Simulation summary

CaIr₂Si₂ in Pnma, orthorhombic
functional: r2SCAN
volumetric mass density: 8.78 g/cm^3
E_compound − E_competing phases: 164 meV per atom
E_coh per atom: 5.99 eV atom⁻¹
N(EF): 0.44 per eV per atom

Na₂NbIO₇ in Imma, orthorhombic
functional: r2SCAN
volumetric mass density: 4.47 g/cm^3
E_compound − E_competing phases: -6 meV per atom
E_coh per atom: 4.39 eV atom⁻¹